DFT results

ZnO(0001) (wurtzite, hydroxylated, 5.6 bridging OH/nm²), surface Zn atom (bonded to 3 O, and to O of the adsorbate; 1.4 Å below the adsorbate-free surface's top heavy atom) beside the adsorbed product of the step OH* + MeOH → OMe* + H2O, surface coverage 0.92 nm⁻² by r²SCAN ΔSCF on r²SCAN+rVV10 geometries (remark: the slab has an unscreened polarization field; the slab's own field lowers the top's lines by roughly 0.2 eV against the substrate's; its calibration, in a metal, may not carry over; the product may have lower forms) => Zn 2p3/2 BE (vs. E_vac of the adsorbate-free surface, one-point calibration to experiment) 1024.33 eV